| crystal | space group | system | theory | remark | result |
|---|---|---|---|---|---|
| Pd2 Sc1 Zn3 | P6/mmm | - | GGA-PBEsol | - | ab-plane ρ × λ 10.89 10⁻¹⁶ Ω m²; ρ_0λ along c 7.415 10⁻¹⁶ Ω m²; Poisson's ratio (Voigt–Reuss–Hill average) 0.332; speed of sound (longitudinal, polycrystalline) 4.920 km/s; speed of sound (shear waves, polycrystal) 2.468 km/s; Debye temperature from elastic constants 328.9 K |
| Pd2 V1 Zn1 | P4/mmm | on the lattice of VPd2Au | GGA-PBEsol | - | ab-plane ρ × λ 10.80 10⁻¹⁶ Ω m²; ρ_0λ along c 11.16 10⁻¹⁶ Ω m² |
| Ag1 Ca1 Ga2 Ge1 | I4mm | - | GGA-PBEsol | - | ab-plane ρ × λ 14.65 10⁻¹⁶ Ω m²; ρ_0λ along c 84.12 10⁻¹⁶ Ω m²; Poisson's ratio (Voigt–Reuss–Hill average) 0.342 |
| Ga1 Mo1 Ni1 | I4mm | on the lattice of TaNiGa | r²SCAN | - | ab-plane ρ × λ 8.974 10⁻¹⁶ Ω m²; ρ_0λ along c 15.00 10⁻¹⁶ Ω m² |
| InSn2 | I4/mmm | - | GGA-PBEsol | doubtful: it relaxed to a cell whose proportions differ from the given one's by over 8% | ab-plane ρ × λ 7.442 10⁻¹⁶ Ω m²; ρ_0λ along c 8.836 10⁻¹⁶ Ω m² |
| Ta2Mo2CN | P-3m1 | - | GGA-PBEsol | - | ab-plane ρ × λ 9.060 10⁻¹⁶ Ω m²; ρ_0λ along c 13.01 10⁻¹⁶ Ω m²; Poisson's ratio (Voigt–Reuss–Hill average) 0.302; speed of sound (longitudinal, polycrystalline) 5.977 km/s; speed of sound (shear waves, polycrystal) 3.182 km/s; Debye temperature from elastic constants 451.7 K |
| Cu1 La2 Pd1 | P4/mmm | - | GAM | - | ab-plane ρ × λ 11.34 10⁻¹⁶ Ω m²; ρ_0λ along c 13.70 10⁻¹⁶ Ω m² |
| L10 VPt | - | - | r²SCAN | - | ab-plane ρ × λ 8.078 10⁻¹⁶ Ω m²; ρ_0λ along c 10.44 10⁻¹⁶ Ω m² |
| SrMg3La2 | P4/mmm | - | GGA-PBEsol | - | ab-plane ρ × λ 20.68 10⁻¹⁶ Ω m²; ρ_0λ along c 20.71 10⁻¹⁶ Ω m²; Poisson's ratio (Voigt–Reuss–Hill average) 0.245 |
| Pd1 Rh1 | P4/mmm | - | GGA-PBEsol | - | ab-plane ρ × λ 4.147 10⁻¹⁶ Ω m²; ρ_0λ along c 3.659 10⁻¹⁶ Ω m² |
| Cd1 N1 Zr2 | R-3m | on the lattice of MgZr2N | GGA-PBEsol | - | ab-plane ρ × λ 11.62 10⁻¹⁶ Ω m²; ρ_0λ along c 16.06 10⁻¹⁶ Ω m² |
| Ga1 Hf2 Nb2 | I4/mmm | - | GGA-PBEsol | - | ab-plane ρ × λ 6.944 10⁻¹⁶ Ω m²; ρ_0λ along c 20.58 10⁻¹⁶ Ω m²; Poisson's ratio (Voigt–Reuss–Hill average) 0.332; speed of sound (longitudinal, polycrystalline) 4.388 km/s; speed of sound (shear waves, polycrystal) 2.202 km/s; Debye temperature from elastic constants 278.8 K |
| La1 O2 | I4/mmm | - | GGA-PBEsol | - | ab-plane ρ × λ 147.2 10⁻¹⁶ Ω m²; ρ_0λ along c 4.034 10⁻¹⁶ Ω m² |
| Ag1 Cu1 | I4₁/amd | - | r²SCAN | - | ab-plane ρ × λ 7.599 10⁻¹⁶ Ω m²; ρ_0λ along c 7.523 10⁻¹⁶ Ω m² |
| TiIrPt | P63/mmc | - | GGA-PBEsol | - | ab-plane ρ × λ 16.78 10⁻¹⁶ Ω m²; ρ_0λ along c 9.030 10⁻¹⁶ Ω m²; Poisson's ratio (Voigt–Reuss–Hill average) 0.330; speed of sound (longitudinal, polycrystalline) 4.948 km/s; speed of sound (shear waves, polycrystal) 2.493 km/s; Debye temperature from elastic constants 339.7 K |
| Cu1 Sc2 Zr2 | I4/mmm | - | GGA-PBEsol | - | ab-plane ρ × λ 9.479 10⁻¹⁶ Ω m²; ρ_0λ along c 13.77 10⁻¹⁶ Ω m²; Poisson's ratio (Voigt–Reuss–Hill average) 0.314; speed of sound (longitudinal, polycrystalline) 4.918 km/s; speed of sound (shear waves, polycrystal) 2.562 km/s; Debye temperature from elastic constants 313.7 K |
| Au1 Cu2 In2 | P3m1 | - | GGA-PBEsol | - | ab-plane ρ × λ 10.72 10⁻¹⁶ Ω m²; ρ_0λ along c 15.29 10⁻¹⁶ Ω m²; Poisson's ratio (Voigt–Reuss–Hill average) 0.341; speed of sound (longitudinal, polycrystalline) 3.855 km/s; speed of sound (shear waves, polycrystal) 1.896 km/s; Debye temperature from elastic constants 244.2 K |
| PtRh | P-6m2 | - | LDA | - | ab-plane ρ × λ 4.243 10⁻¹⁶ Ω m²; ρ_0λ along c 3.462 10⁻¹⁶ Ω m² |
| Ir1 Pt1 | R-3m | - | GGA-PBEsol | - | ab-plane ρ × λ 4.372 10⁻¹⁶ Ω m²; ρ_0λ along c 3.873 10⁻¹⁶ Ω m² |
| Mg1 O1 Sc2 Zr1 | P4/mmm | - | GGA-PBEsol | - | ab-plane ρ × λ 16.88 10⁻¹⁶ Ω m²; ρ_0λ along c 12.12 10⁻¹⁶ Ω m²; Poisson's ratio (Voigt–Reuss–Hill average) 0.240; speed of sound (longitudinal, polycrystalline) 6.700 km/s; speed of sound (shear waves, polycrystal) 3.919 km/s; Debye temperature from elastic constants 498.7 K |
| Pd | - | +1.6% uniaxial strain along [111] | optB88-vdW | - | ab-plane ρ × λ 4.155 10⁻¹⁶ Ω m²; ρ_0λ along c 4.972 10⁻¹⁶ Ω m²; total energy per atom referenced to zero strain 1.902 meV per atom; uniaxial stress (tension positive) 2.580 GPa |
| Hf2 Sb1 | I4/mmm | - | GGA-PBEsol | - | ab-plane ρ × λ 17.19 10⁻¹⁶ Ω m²; ρ_0λ along c 9.235 10⁻¹⁶ Ω m² |
| Cu1 Sc1 Zn1 Zr1 | P4mm | on the lattice of ScZrAuZn | GGA-PBEsol | - | ab-plane ρ × λ 14.70 10⁻¹⁶ Ω m²; ρ_0λ along c 9.317 10⁻¹⁶ Ω m² |
| Si1 Ti1 Zr1 | P4/nmm | - | GGA-PBEsol | - | ab-plane ρ × λ 9.978 10⁻¹⁶ Ω m²; ρ_0λ along c 20.14 10⁻¹⁶ Ω m²; Poisson's ratio (Voigt–Reuss–Hill average) 0.295 |
| ScAu2AgGa2 | P-3m1 | - | GGA-PBEsol | - | ab-plane ρ × λ 10.73 10⁻¹⁶ Ω m²; ρ_0λ along c 10.24 10⁻¹⁶ Ω m²; Poisson's ratio (Voigt–Reuss–Hill average) 0.364; speed of sound (longitudinal, polycrystalline) 3.811 km/s; speed of sound (shear waves, polycrystal) 1.763 km/s; Debye temperature from elastic constants 229.2 K |
| TiHf4 | R-3m | - | GGA-PBEsol | - | ab-plane ρ × λ 7.446 10⁻¹⁶ Ω m²; ρ_0λ along c 7.380 10⁻¹⁶ Ω m² |
| V1 Zn1 Zr2 | P4/mmm | - | r²SCAN | - | ab-plane ρ × λ 7.868 10⁻¹⁶ Ω m²; ρ_0λ along c 12.86 10⁻¹⁶ Ω m² |
| Ba2 Pt1 | R-3m | - | r²SCAN | - | ab-plane ρ × λ 39.63 10⁻¹⁶ Ω m²; ρ_0λ along c 33.71 10⁻¹⁶ Ω m² |
| Zr3Au | P4/mmm | - | WC | - | ab-plane ρ × λ 16.53 10⁻¹⁶ Ω m²; ρ_0λ along c 26.11 10⁻¹⁶ Ω m² |
| Ni2 Pd1 Ru1 Si2 | P4mm | - | GGA-PBEsol | - | ab-plane ρ × λ 30.29 10⁻¹⁶ Ω m²; ρ_0λ along c 20.25 10⁻¹⁶ Ω m²; Poisson's ratio (Voigt–Reuss–Hill average) 0.369 |
| Ba1 Cu1 In1 Zn1 | R3m | on the lattice of BaPtZnIn | GGA-PBEsol | - | ab-plane ρ × λ 14.65 10⁻¹⁶ Ω m²; ρ_0λ along c 19.79 10⁻¹⁶ Ω m² |
| Ru1 Si2 W1 | P-6m2 | - | r²SCAN | - | ab-plane ρ × λ 11.56 10⁻¹⁶ Ω m²; ρ_0λ along c 25.14 10⁻¹⁶ Ω m² |